Computed values

A surface O atom (bonded to 3 Hf, and to Hf of the adsorbate; 1.4 Å below the adsorbate-free surface's top heavy atom) beside the adsorbed product of the step O-H* + O-Hf(NEt2)3* → (O)2Hf(NEt2)2* + HNEt2 (earlier: Hf(NEt2)4 binds at O-H and loses NEt2 as HNEt2) on hydroxylated m-HfO2(-111) slab with 2.3 singly coordinated and 2.3 bridge-bonded OH groups per nm² of surface (adsorbate coverage of 0.76 per nm²) was studied in r2SCAN+rVV10 (remark: the product may have lower forms), where its shortest O–Hf bond length equals 2.08 Å, its d_max(O–Hf) equals 2.26 Å and its interatomic distance of the O-Hf bond (substrate to adsorbate) equals 2.62 Å.